Simulation summary

Compound	Case	Method	Remark	Result
silicon-I	interstitial Ag, at the lowest point of the migration energy curve	DFT-PBEsol	the same calculation in r2SCAN missed its lab check	diagonal component of the isotropic elastic dipole tensor, P11 = P22 = P33 (charge state +1, EF at VBM, positive for lattice expansion) 8.0 eV
beta-nickel monoaluminide	Al-on-Ni antisite defect	DFT-r2SCAN	not checked against measurements	one third of the trace of the isotropic elastic dipole tensor, Tr(P)/3 (positive if the defect expands the lattice) 7.3 eV